| Formula | Method | Result |
|---|---|---|
| substitutional As on Si site 1 of plane 4, with 4 Si nearest neighbors, in sample 2 of an amorphous Hf0.50Si0.50 contact to Si | HSE06 + SOC | energy change on segregation from the bulk -0.56 eV; shift in the Schottky barrier for electrons -0.310 eV |
| Ru (11-23) grain boundary (structure 2) with C at interstitial site 1 | r2SCAN (CP2K, on a learned potential's structure, mesh ang: 28, transmission mesh ang: 130) | specific resistance γR 0.649 fΩ m² |